Simulation summary

[MACE-MPA-0 (machine-learned potential)] Ag4Cu2Sn2SOTe6 (Cm): E_form = -0.22 eV atom⁻¹